DFT results

According to DFT-r2SCAN, a Fe substitutional on Hf in ordered Hf0.5Zr0.5O2 [No. 7] (an ordered alloy, in its lowest form at each charge) (remark: the supercell may bias an open shell's anisotropy; not checked against measurements) has a slope of the formation energy with tensile biaxial strain in the (001) plane (charge -2, Fermi level at the valence band top) of -30 meV/% and a slope of the formation energy with tensile strain under uniaxial stress along [100] (charge -2, Fermi level at the valence band top) of 32 meV/%.

According to DD-r2SCAN, a Fe substitutional on In in bixbyite indium oxide [No. 206] (in its lowest form at each charge) (remark: the supercell may bias an open shell's anisotropy; not checked against measurements) has a slope of the formation energy with tensile biaxial strain in the (001) plane (charge 0, minimum over orientations) of 72 meV/%, a slope of the formation energy with tensile biaxial strain in the (001) plane (charge 0, maximum over orientations) of 78 meV/%, a slope of the formation energy with tensile strain under uniaxial stress along [110] (charge 0, minimum over orientations) of 16 meV/% and a slope of the formation energy with tensile strain under uniaxial stress along [110] (charge 0, maximum over orientations) of 33 meV/%.

At the DFT-HSE06 level, an Al substitutional on Hf adjacent to a N substitutional on O in monoclinic hafnium oxide (in its lowest form at each charge) (remark: the supercell may bias an open shell's anisotropy; not checked against measurements) shows a slope of the formation energy with tensile biaxial strain in the (001) plane (charge +3, Fermi level at the valence band top) of -58 meV/% and a slope of the formation energy with tensile strain under uniaxial stress along [100] (charge +3, Fermi level at the valence band top) of 15 meV/%.

At the DFT-r2SCAN level, a Bi substitutional on Hf in zircon-type hafnium silicate (in its lowest form at each charge) (remark: the supercell may bias an open shell's anisotropy; not checked against measurements) shows a slope of the formation energy with tensile biaxial strain in the (001) plane (charge 0) of -158 meV/% and a slope of the formation energy with tensile strain under uniaxial stress along [100] (charge 0) of -75 meV/%.

According to DD-r2SCAN, an Ir substitutional on Al in sapphire (alumina) (in its lowest form at each charge) (remark: the supercell may bias an open shell's anisotropy; not checked against measurements) has a slope of the formation energy with tensile biaxial strain in the (001) plane (charge +1, Fermi level at the valence band top) of -97 meV/% and a slope of the formation energy with tensile strain under uniaxial stress along [100] (charge +1, Fermi level at the valence band top) of -34 meV/%.

At the DFT-r2SCAN level, an Ir substitutional on Si in β-silicon nitride (in its lowest form at each charge) (remark: the spin is unsure; the supercell may bias an open shell's anisotropy; not checked against measurements) shows a slope of the formation energy with tensile biaxial strain in the (001) plane (charge -1, Fermi level at the valence band top) of -177 meV/%, a slope of the formation energy with tensile strain under uniaxial stress along [100] (charge -1, Fermi level at the valence band top, minimum over orientations) of -192 meV/% and a slope of the formation energy with tensile strain under uniaxial stress along [100] (charge -1, Fermi level at the valence band top, maximum over orientations) of 27 meV/%.

At the DD-r2SCAN level, interstitial N in α-quartz SiO2 [P3221] (in its lowest form at each charge) (remark: the supercell may bias an open shell's anisotropy; not checked against measurements) shows a slope of the formation energy with tensile biaxial strain in the (001) plane (charge 0) of -53 meV/%, a slope of the formation energy with tensile strain under uniaxial stress along [100] (charge 0, minimum over orientations) of -40 meV/% and a slope of the formation energy with tensile strain under uniaxial stress along [100] (charge 0, maximum over orientations) of -4 meV/%.

According to HSEsol, a Hf substitutional on In adjacent to a Zn antisite on the Ga site in IGZO [No. 10] (with its cations ordered, in its lowest form at each charge) (remark: the supercell may bias an open shell's anisotropy; not checked against measurements) has a slope of the formation energy with tensile biaxial strain in the (001) plane (charge +1, Fermi level at the valence band top) of 19 meV/% and a slope of the formation energy with tensile strain under uniaxial stress along [100] (charge +1, Fermi level at the valence band top) of -13 meV/%.